Simulation summary

We ran PET-OMat-S (machine-learned potential) on tetragonal Pd<sub>6</sub>MnTa (space group P4/mmm, No. 123) and found that its volume per atom is 15.3 A^3/atom.
When monoclinic IrPd<sub>2</sub>CoGe<sub>8</sub> (space group C2, No. 5) (pressurized to 9 GPa) is calculated with PET-OMAD-S (machine-learned potential), the volume per atom is 15.1 A^3/atom.